Calculated properties

Formula	Theory	Remark	Result
the gas-phase reaction Mg(vinyl)Cl → MgCl + vinyl	a collision-limit estimate on ωB97M-V//PBE0-D3(BJ)	not checked against measurements	upper-limit estimate of log10(k∞ / s⁻¹) at T = 200 °C -15.9; upper-limit estimate of log10(k∞ / s⁻¹) at T = 300 °C -10.0; upper-limit estimate of log10(k∞ / s⁻¹) at T = 400 °C -5.9
dissociation of an isolated RuOF molecule into RuO and F⁻ upon capture of a free electron	r2SCAN-D4//ωB97X-D3(BJ)	not checked against measurements; a ground state's spin is unsure	thermochemical threshold Eth(0 K) 1.21 eV